{"formula": "trimagnesium dibismuthide", "sg": "R-3c", "xc": "PET-MAD-S 1.6 (machine-learned potential)", "remark": "without LO-TO splitting", "highest-frequency Γ mode without LO–TO splitting [cm^-1]": 256}
{"formula": "MgSc4Al5", "sg": "P4/mmm", "case": "(101) face, 6.2-Å-thick slab", "xc": "r2SCAN", "density of electronic states g(E) within roughly 0.2 eV on either side of the Fermi level [states/eV per atom]": 0.817}